PBEsol run on Sr3NiAs2O9 (P-3m1) finished: density of states within about 0.4 eV of the Fermi level = 0.290 states/eV per atom, spin polarisation near the Fermi level = -61.55 %, largest spin moment on one atom = 1.557 μB
optB86b-vdW run on Mo6C5 (C2/m) finished: density of states within about 0.4 eV of the Fermi level = 0.590 states/eV per atom
optB88-vdW run on Ir8Ni3 (C2/m), +1.5% uniaxial strain along [001] finished: density of states within about 0.4 eV of the Fermi level = 1.221 states/eV per atom
HSE06 run on ordered WTiS0.5Te3.5 (P3m1) finished: density of states within about 0.4 eV of the Fermi level = 0.145 states/eV per atom
r2SCAN run on RhSn4 (P3_121) finished: density of states within about 0.4 eV of the Fermi level = 0.285 states/eV per atom
r2SCAN run on La4CuO7 (C2/m), -0.8% uniaxial deformation along [100] finished: density of states within about 0.4 eV of the Fermi level = 0.062 states/eV per atom, energy relative to the unstrained cell = 0.422 meV/atom, uniaxial stress, positive in tension = -1.076 GPa
GAM run on Pu3Al (P4mm) finished: density of states within about 0.4 eV of the Fermi level = 2.339 states/eV per atom, largest spin moment on one atom = 4.896 μB
r2SCAN run on Sb5Ga3N4As4 (R3m) finished: density of states within about 0.4 eV of the Fermi level = 0.243 states/eV per atom
PBEsol run on ZrTaV4 (Pmma) finished: density of states within about 0.4 eV of the Fermi level = 1.466 states/eV per atom
BEEF-vdW run on CaRuCoO6 (P-31m), lattice fixed to that of SrRuCoO6 finished: density of states within about 0.4 eV of the Fermi level = 0.596 states/eV per atom, spin polarisation near the Fermi level = -37.49 %, largest spin moment on one atom = 1.053 μB
LDA run on Ni8SbP2 (C2/m) finished: density of states within about 0.4 eV of the Fermi level = 0.551 states/eV per atom
r2SCAN run on Fe4O5 (Cmcm) (remark: not the ground state) finished: density of states within about 0.4 eV of the Fermi level = 0.382 states/eV per atom, spin polarisation near the Fermi level = -99.79 %, largest spin moment on one atom = 3.910 μB
BEEF-vdW run on Sn2GeTeSe3 (P1) finished: density of states within about 0.4 eV of the Fermi level = 0.368 states/eV per atom
revTPSS run on Sr3Ta2HfO9 (P-3m1) finished: density of states within about 0.4 eV of the Fermi level = 0.211 states/eV per atom
r2SCAN run on silicon-II finished: density of states within about 0.4 eV of the Fermi level = 0.332 states/eV per atom, energy relative to the P6/mmm structure = -7.62 meV/atom
TASK run on ordered Mg3Si0.5Ge1.5 (Amm2) finished: density of states within about 0.4 eV of the Fermi level = 0.242 states/eV per atom